Within WC, the (11-20) surface plane of Ru2N (#166) (thickness t = 6.8 Å) is found to have a work function φ of 4.42 eV.
Within PBE, the (11-20) surface plane of Ga2AlSb3 (#156) (thickness t = 8.6 Å) is found to have an E_vac − E_CBM of 4.00 eV.
A neutral sodium-site vacancy (site 1 of 2) in ordered K0.2Na0.8Cl (#71) (supercell size: 30 atoms, reference: pure elements) was studied in PBEsol, where its ΔEf equals 4.86 eV.
Within PBEsol, TiPdSi2 (#11) (remark: without LO-TO splitting) is found to have a highest-frequency Γ mode without LO–TO splitting of 450 cm⁻¹.
Within PET-MAD-S 1.6 (machine-learned potential), a sheet of Hf2ZrSeS5 (remark: doubtful: the cell and its end members may not have kept one structure) is found to have a mixing energy relative to isostructural Hf3SeS5 and Zr3SeS5 sheets of -0.704 meV atom⁻¹.
Within r2SCAN, manganese incorporated on the copper sublattice in delafossite CuAlO2 (#166) (substituted fraction x = 1/7) is found to have an a of 2.845 Å, a c-axis lattice parameter of 17.09 Å, a ⟨d⟩ from the doped site to its 2 NNs of 1.908 Å and a relative variation of the volume per atom of 0.839 %.
Within r2SCAN, molybdenum incorporated on the niobium sublattice in Tl3NbSe4 (#217) (substituted fraction x = 1/4) (remark: doubtful: it includes the strain energy of another functional's geometry) is found to have a substitutional energy of 2.06 eV.
The (110) surface plane of FeCo2Pd (#99) (thickness t = 3.7 Å) was studied in PET-OMat-S (machine-learned potential), where its E_surf equals 2.03 J/m2.